First-principles data

tin monosulfide (SnS) (Pnma, #62), -1% strain applied along the [001] axis by SevenNet-l3i5 (machine-learned potential) => min. optical phonon freq. at Γ (imag. as negative) 23.81 1/cm
GaIn$_3$SSe$_3$ (P3m1, #156), external pressure of 2 GPa by HSEsol => theoretical band gap E$_g$ 1.26 eV
Zn4S2SeTe (P3m1) by MACE-MPA-0 (machine-learned potential) => ΔE$_f$ -0.66 eV/atom
CoIrMnNi$_5$ (Pmmm, #47) by PBEsol => volume per atom 11.2 Å3/atom